Computed values

[PBE] Ga4AlSb5 (R3m), (11-20) surface, 4.4 Å film: electron affinity = 3.87 eV
[r²SCAN+rVV10] GaTe (R3m), isolated sheet, 3 layers (remark: doubtful): electron affinity = 4.12 eV
[AM05] YLuO3(11-20) surface (P63/mmc), 3.6 Å film: electron affinity = 1.51 eV
[PBE] MoSTe, neutral tellurium on the sulfur site in a sheet, 36-atom cell (remark: doubtful): electron affinity = 3.37 eV
[r²SCAN] KO3Br(11-20) surface (R3m), 11.8 Å film: electron affinity = 2.18 eV
[r²SCAN+D4] Cd3S2Se(11-20) surface (P-3m1), 7.7 Å film: electron affinity = 4.74 eV
[PBE+rVV10L] SnGeSe2, isolated sheet (remark: doubtful): electron affinity = 3.76 eV
[PW91] CdZnSSe(11-20) surface (P3m1), 8.2 Å film: electron affinity = 4.17 eV
[HSE06@PBE] 3C-SiC(1 1 0) surface, 7.7 Å film, hydrogen-capped: electron affinity = 2.67 eV
[PBE] Hg(0 0 1) surface (Im-3m), 9.4 Å film: electron affinity = 4.20 eV
[HSE06@PBE] MgZnSSe(11-20) surface (P3m1), 6.1 Å film: electron affinity = 3.17 eV
[PBE+D3] Al2NP (P3m1), (11-20) surface, 3.5 Å film: electron affinity = 3.07 eV
[PBEsol] Al3BN4, isolated sheet: electron affinity = 2.44 eV
[LDA] HfZr2Se6 (P-31m), isolated sheet, 2 layers: electron affinity = 5.47 eV
[PBE+D3(BJ)] BiTeI (P3m1), sheet, 2 layers (remark: doubtful): electron affinity = 3.86 eV
[HSE06] BiInBr6, isolated sheet, under +2.4% of biaxial strain in its plane: electron affinity = 3.84 eV
[optB86b-vdW] MgZnO2(11-20) surface (P3m1), 9.8 Å film: electron affinity = 3.78 eV
[SCAN] Al4TeSeS2, sheet (remark: doubtful): electron affinity = 3.88 eV
[PBEsol] CrSBr, sheet: electron affinity = 5.47 eV
[PBEsol] SnSi3C4(11-20) surface (P3m1), 8.0 Å film: electron affinity = 4.74 eV
[HSE03] Zn5S2Se2Te(1 0 0) surface (Imm2), 6.0 Å film: electron affinity = 3.50 eV
[HSE06@PBE] CdHgS2 (Pmn21), (100) surface, 8.3 Å film: electron affinity = 4.28 eV
[HSE06@PBE] InGaO2 (R3m), isolated sheet, 2 layers (remark: doubtful): electron affinity = 5.61 eV
[PBE0@PBE] Cs3BrI2(1 0 0) surface (Cmmm), 12.6 Å film: electron affinity = 0.84 eV
[HSE06@PBE] scheelite ZrGeO4(0 0 1) surface, 10.7 Å film: electron affinity = 3.27 eV
[vdW-DF2] 2H-WTe2 (P63/mmc), isolated sheet, 1 layer: electron affinity = 3.92 eV
[HSE06@PBE] SnSSe (P63mc), isolated sheet, 1 layer (remark: doubtful): electron affinity = 5.13 eV
[PBEsol] GeSiO4(1 1 0) surface (I41md), 8.6 Å film: electron affinity = 5.43 eV
[RPBE+D3] SnGeO4(0 0 1) surface (P-421m), 18.3 Å film: electron affinity = 5.41 eV
[HSE06] rock salt AlN(0 0 1) surface, 12.2 Å film: electron affinity = 1.24 eV [experiment: AlN (phase not stated): electron affinity = 1.9 eV (clean surface, approximate)]
[LDA] NbWReS6 (Cm), isolated sheet, 2 layers (remark: doubtful): electron affinity = 4.61 eV
[PBE] ZrO2(1 0 0) surface (P42/nmc), 5.4 Å film: electron affinity = 2.31 eV [experiment: ZrO2 (phase not stated): electron affinity = 2.5 eV]